According to optB88-vdW, Mn2IrO4 in P2/m has a largest on-site spin moment of 4.355 μB.

According to PET-OMat-S (machine-learned potential), Nb2CSb MAX phase in P63/mmc has a lowest q = 0 optical phonon frequency ν_opt (minus sign if imaginary) of 76.27 cm⁻¹.

At the PBEsol level, ScIn3C3 in P63/mmc shows a volume of 15 Å³ per atom.

At the r2SCAN level, Mn4Fe2GaSn in Pmmm shows a magnetization M of 2.0 μ_B/atom.

According to HSE06, SrAg2S2 in I41/amd (+1.5% uniaxial strain along [100], other dimensions held) has an effective mass of electrons of 0.28 m_e.

According to LDA, C24H18N6 in P-1 (+2.4% biaxial strain in the (010) plane, other dimensions held) has a calculated minimum direct energy gap of 0.201 eV.

According to HSE06, NbW6Al in R-3m has a stiffness matrix element C33 of 485.9 GPa, a stiffness matrix element C44 of 104.1 GPa, a ν (Hill average) of 0.315, a speed of sound (longitudinal, polycrystalline) of 5.234 km/s, a transverse sound velocity v_t of the polycrystalline aggregate of 2.722 km/s and an elastic-constant Debye temperature T_D of 360.7 K.

According to PBEsol+DMFT, Mo3VS8 in P-6m2 (+1.5% biaxial strain in the (0001) plane) has a largest screened d-shell local moment in the paramagnetic phase of 0.507 μB, a maximum instantaneous local moment of a d shell of 1.822 μB and a quasiparticle mass renormalisation of 1.480.

According to HSE06, Au7AgCuSn3 in Imm2 (-2.4% uniaxial strain along [010]) has a N(E) within ~0.4 eV of E_F of 0.272 states/eV per atom.

According to HLE17, Ba2CN2Cl2 in C2/m (on the lattice of Eu2CN2Cl2) has a calculated VBM–CBM gap of 5.0 eV.

According to LDA, CaSn2S3 in P-3m1 has a stiffness matrix element C33 of 100.2 GPa, a stiffness matrix element C44 of 54.42 GPa, a ν (Hill average) of 0.272, a speed of sound (longitudinal, polycrystalline) of 5.028 km/s, a transverse sound velocity v_t of the polycrystalline aggregate of 2.815 km/s and an elastic-constant Debye temperature T_D of 328.3 K.

At the r2SCAN level, ZrMo2CrN4 in P3m1 shows a density ρ of 7.847 g/cm^3, an avg. NN distance r_NN of 2.157 Å and an a of 2.936 Å.

At the PBE0 level, Zn3SeTe2 in C222 (+0.75% biaxial strain in the (001) plane) shows a calculated VBM–CBM gap of 1.7 eV.

According to PBEsol+D3, BiI2 in C2/m has an incompressibility of 25 GPa.

According to r2SCAN, Ti3S5 in C2/c (remark: doubtful: the average over energy may be far from the value at the Fermi level itself, and can even change the other way) has a N(E) within ~0.4 eV of E_F of 0.639 states/eV per atom.

At the r2SCAN level, Hf5Fe4Al in P4/mmm (remark: doubtful) shows an E_f of -0.2 eV atom⁻¹.